Calculated properties

* melt-quenched amorphous InGaZnO4 (quench rate 3 K/ps), Ga atom (bonded to 4 O; 3.91 Å from the defect) at an O vacancy holding one H (charge -1; as H on metal; the missing O was bonded to 1 In and 2 Ga; nearest metals Ga at 1.6 Å, In at 1.6 Å, Ga at 2.2 Å, In at 3.1 Å and Ga at 3.6 Å): HSE06 on r²SCAN geometries (remark: such values missed their lab check; a learned potential made the glass; metals trap two of the electrons, and in HSE06 such forms are almost never as stable as charge +1) quadrupole interaction constant C_Q of the ⁷¹Ga nucleus 26.8 MHz